Computed values

V2WPt8 [C2/m]
functional: DFT (r2SCAN)
volume: 14.9 Å³/atom

tetragonal NiPdZn6 [P4/mmm]
functional: DFT (r2SCAN)
volume: 13.2 Å³/atom

monoclinic C20H16Br2Fe2 [P2_1/c]
functional: r2SCAN+rVV10
volume: 10.3 Å³/atom

monoclinic ScInF4 [C2/c]
functional: DFT (r2SCAN)
volume: 16.1 Å³/atom